{"formula": "MgCl2(10-14)", "case": "ligand transfer Cl* + Hacac → acac* + HCl, which hands acac to a top Mg atom (originally bonded to 5 Cl), 1.56 nm² cell", "xc": "r2SCAN+rVV10", "remark": "this method missed its lab check on barriers; a higher saddle may lie on the way; a lower path may exist; the saddle may be that of another motion", "forward activation barrier starting from the adsorbed reactant [eV]": 1.63, "relative energy of the transition state, with the separated reactants as zero [eV]": 0.33, "reverse barrier height referenced to the adsorbed products [eV]": 0.14}
{"formula": "OH-terminated SiO2(101) (α-cristobalite, single silanols, 4.9 OH nm⁻²)", "case": "etch step (*O)3GeF + H2O(g) → (*O)2GeF(OH) + *OH (H2O breaking the Ge-O back bond; Ge in place of the reacting Si atom), simulation cell of 1.63 nm²", "xc": "r2SCAN+rVV10", "remark": "this method missed its lab check on barriers; a higher saddle may lie on the way", "E(TS) − E(adsorbed reactants) [eV]": 1.31, "transition-state energy minus the sum of the isolated reactant energies [eV]": 0.59, "reverse activation energy [eV]": 0.69}
{"formula": "clean vicinal Si(001)-2×1 with rebonded SB steps", "case": "reaction SiH2(g) → SiH2* (addition to dangling bonds; the Si atom bridges the two sites) at the two atoms of the upper terrace's last dimer (bare Si and bare Si), A = 4.73 nm² per surface cell", "xc": "r2SCAN+rVV10", "remark": "this method missed its lab check on barriers; no saddle was found; the steps were kept buckled, though a level form with spins is lower in some methods", "energy barrier measured from the start of the path [eV]": 0.00}
{"formula": "otherwise adsorbate-free Ge(001)-2×1 at +1.5% in-plane strain", "case": "reaction Cl* + H* → HCl(g) (recombinative desorption) at neighbouring atoms of two dimers in one row (Ge-Cl and Ge-H), A = 2.64 nm² per surface cell", "xc": "r2SCAN+rVV10", "remark": "this method missed its lab check on barriers", "activation energy [eV]": 1.43, "Eb,rev referenced to the adsorbed products [eV]": 0.01, "energetic span of the reaction path, desorption included (largest rise from any state to a later one) [eV]": 1.81}